First-principles data

r²SCAN+rVV10 gives orthorhombic AlHCl$_{2}$ (Immm) a formation energy of -1.3 eV per atom.
r²SCAN+rVV10 predicts that tetragonal CsKNaAlH$_{2}$F$_{4}$ (I$\bar{4}$m2) has a formation energy of -2.4 eV per atom.
r2SCAN meta-GGA gives hexagonal CsTi$_{2}$SbO$_{6}$ (P6$_{3}$) a formation energy of -2.7 eV per atom.
r²SCAN+rVV10 gives hexagonal gallium monotelluride (P6$_{3}$/mmc) a formation energy of -0.4 eV per atom. In experiments on GaTe (C2/m), the formation enthalpy is -78 kJ/mol (298 K, calorimetry).
r2SCAN meta-GGA gives Ti15MoN17Br15 (P4mm) a formation energy of -1.5 eV per atom.
r2SCAN meta-GGA gives cubic TiVTc$_{2}$ (Fm$\bar{3}$m) a formation energy of -0.5 eV per atom.
r2SCAN meta-GGA predicts that CrB-type yttrium monosilicide (Cmcm) has a formation energy of -0.9 eV per atom. In the lab, YSi (Cmcm) shows a formation enthalpy of -135 kJ/mol, or -0.698 eV/atom (298 K).
HSE06 hybrid DFT gives orthorhombic Th$_{5}$SnO$_{12}$ (Pca2$_{1}$) a formation energy of -3.6 eV per atom.
r2SCAN meta-GGA gives triclinic Mg$_{2}$Zr$_{7}$O$_{16}$ (P$\bar{1}$) a formation energy of -3.6 eV per atom.
r2SCAN meta-GGA predicts that rhombohedral HfTaC$_{2}$ (R$\bar{3}$m) has a formation energy of -0.9 eV per atom.
r²SCAN+rVV10 predicts that cubic LiPtHg (F$\bar{4}$3m) has a formation energy of -0.1 eV per atom.
r2SCAN meta-GGA predicts that Co2Al4O9 (P-3c1) has a formation energy of -2.6 eV per atom.
r2SCAN meta-GGA gives hexagonal Pt$_{2}$Au$_{2}$Be (P6$_{3}$/mmc) a formation energy of -0.3 eV per atom.
r2SCAN meta-GGA gives hexagonal NaNbO$_{2}$ (P6$_{3}$/mmc) a formation energy of -2.5 eV per atom.
HSE06 hybrid DFT gives cubic La$_{4}$Sn$_{3}$ (I$\bar{4}$3d) a formation energy of -0.9 eV per atom.
r2SCAN meta-GGA predicts that rhombohedral Ti$_{2}$WRe$_{5}$ (R$\bar{3}$m) has a formation energy of -0.3 eV per atom.
r2SCAN meta-GGA gives neodymium aluminum oxide perovskite (R$\bar{3}$c) a formation energy of -3.6 eV per atom. When NdAlO3 (R-3c) is measured, the formation enthalpy is -1794.1 kJ/mol (perovskite, 298 K).
r2SCAN meta-GGA gives LuTh2Si6C2N9 (P4bm) a formation energy of -1.2 eV per atom.
r²SCAN+rVV10 predicts that orthorhombic thionyl difluoride (Pmn2$_{1}$) has a formation energy of -1.6 eV per atom.
HSE06 hybrid DFT gives wolframite-type magnesium molybdate a formation energy of -2.3 eV per atom. As measured, MgMoO4 (C2/m) has a formation enthalpy of -1400.1 kJ/mol, or -2.4185 eV/atom (298 K).
r2SCAN meta-GGA gives InSbTe3 (R3m) a formation energy of -0.3 eV per atom.
r2SCAN meta-GGA predicts that GeP2 (Pa-3) has a formation energy of 0.1 eV per atom.
r²SCAN+U predicts that triclinic TiV$_{2}$O$_{7}$ (P1) has a formation energy of -2.6 eV per atom.
r2SCAN meta-GGA predicts that MnFeCo4GaSi (P4/mmm) has a formation energy of -0.4 eV per atom.